fcc palladium, (110) surface plane, 12.5 Å film by DFT-PBE => work function 4.83 eV [measured: work function = 5.2 eV (single crystal, (110) face, photoemission)]
Cu2SnBi in P-6m2, hexagonal, (11-20) surface plane, 6.4 Å film by DFT-PBEsol => work function 4.43 eV
Cd2AsI in P3m1, trigonal, 2D sheet, 2 layers by PBE+D3(BJ) (remark: doubtful) => work function 3.97 eV
theta-Al2Cu, (101) surface plane, 9.5 Å film by DFT-PBEsol => work function 4.58 eV
CoAuSi4 in R-3m, (11-20) surface, 5.9 Å film by DFT-PBE => work function 4.83 eV
Hf2ZrSe3Te3 in Cm, monoclinic, 2D sheet, 2 layers by DFT-PBEsol => work function 4.98 eV
B20 rhodium monogermanide, (001) surface plane, 9.7 Å film by DFT-r2SCAN => work function 4.56 eV
ZrTi2N3 in Immm, orthorhombic, (001) surface plane, 18.4 Å film by DFT (LDA) => work function 3.71 eV
SrPb in Cmcm, (010) surface, 18.6 Å film by DFT-r2SCAN => work function 2.23 eV
ZrTi2N2O in I4mm, tetragonal, (110) surface plane, 10.9 Å film by DFT-PBEsol => work function 2.46 eV
lonsdaleite-type elemental tin, (0001) surface plane, 15.2 Å film, hydrogen-capped by revPBE+D3(BJ) => work function 4.21 eV
3R-niobium disulphide, 2D sheet, 2 layers by DFT (LDA) => work function 6.36 eV
ordered Sc0.5In0.5N in P4/mmm, tetragonal, (110) surface plane, 6.8 Å film by DFT-PBEsol => work function 3.90 eV
W2MoSi6 in C222, orthorhombic, (001) surface plane, 6.6 Å film by DFT (LDA) => work function 4.61 eV
BaAl4, (100)-cut slab, about 9 Å thick by DFT-PBE => work function 3.47 eV
FePt2Ni in P4/mmm, (110) surface, 5.8 Å film by DFT-PBE => work function 5.10 eV
Ni3S2 in R32, (0001) surface, 9.3 Å film by DFT-PBEsol => work function 5.34 eV
TiCo2Mn in Fm-3m, cubic, (110) surface plane, 6.0 Å film by DFT-r2SCAN (remark: doubtful) => work function 4.54 eV
CuO (copper(II) oxide) in P42/mmc, tetragonal, (101) surface plane, 7.6 Å film by vdW-DF2 => work function 5.73 eV [measured: CuO (C2/c): work function = 5.34 eV (photoelectric threshold of semiconductor, surface possibly not fully clean)]
CrZn2Te3 in Imm2, orthorhombic, (010) surface plane, 19.8 Å film by DFT-PBE => work function 4.84 eV
rock-salt zinc(II) oxide, (110) surface plane, 10.7 Å film by PBE+D3 => work function 5.16 eV [measured: ZnO (P63mc): work function = 4.3 eV (approximate, electron transport layer)]
CuAl5 in P2/m, monoclinic, (001) surface plane, 20.0 Å film by DFT-PBE => work function 4.04 eV
VMnSi4 in C2/m, monoclinic, (100) surface plane, 7.5 Å film by DFT-PBEsol (remark: doubtful) => work function 4.78 eV
VPtSi, (110)-cut slab, about 8 Å thick (on the ordered crystal's own axes) by DFT-PBEsol => work function 4.64 eV